Simulation summary

rock-salt BaO with 2 Ca for Ba in 16 formula units, one quasi-random cell, stress-free, space group Fmm2, pseudocubic axes a ≤ b ≤ c, single domain at 0 K and fixed strain; LDA (remark: the same calculation in r2SCAN+rVV10 missed its lab check; a very soft mode makes the permittivity uncertain along one axis; functionals disagree on whether it's polar; the cell is polar, so this may be a frozen ferroelectric's response); mean static relative permittivity: 133; ε<sub>s</sub> along a: 181; zero-frequency dielectric constant for E ∥ b: 181; static ε<sub>r</sub> along c: 35.9
tetragonal (P42/nmc) ZrO2 with Y on 12.5% of the cation sites, Si on 6.25% of the cation sites and compensating vacancies on 3.12% of the O sites, stress-free, one quasi-random Zr26Y4Si2O62 cell; LDA (remark: the same calculation in r2SCAN+rVV10 missed its lab check; the tetragonal cell is distorted, and is tetragonal only on average); mean static relative permittivity at constant strain: 29.4; smallest principal static relative permittivity, strain-clamped: 26.0; intermediate principal static dielectric constant (strain-clamped): 28.9; largest principal static ε<sub>r</sub> at constant strain: 33.5
TiO<sub>2</sub>:Sc,Sb (rutile, 1 Sc_Ti + 1 Sb_Ti in 16 f.u.), minimum-energy configuration among those tried, full stress relaxation, space group 42, ideal-rutile a ≤ b, no domain walls, at 0 K, fixed strain; GGA-PBEsol (remark: the same calculation in r2SCAN+rVV10 missed its lab check; a very soft mode makes the permittivity uncertain along one axis; functionals disagree over twofold along one direction; functionals disagree on whether it's polar; the cell is polar, so this may be a frozen ferroelectric's response; undoped rutile TiO2 comes out much too soft); mean static relative permittivity: 520; ε<sub>s</sub> along a: 670; zero-frequency dielectric constant for E ∥ b: 670; static ε<sub>r</sub> along c: 214
scandium and molybdenum co-doped tetragonal-phase ZrO<sub>2</sub> (P42/nmc), at 12.5% and 6.25% of cation sites, respectively, stress-free, Zr<sub>26</sub>Sc<sub>4</sub>Mo<sub>2</sub>O<sub>64</sub> SQS supercell, one configuration; GGA-PBEsol (remark: the same calculation in r2SCAN+rVV10 missed its lab check); mean static relative permittivity at constant strain: 39.5; smallest principal static relative permittivity, strain-clamped: 24.7; intermediate principal static dielectric constant (strain-clamped): 43.7; largest principal static ε<sub>r</sub> at constant strain: 50.1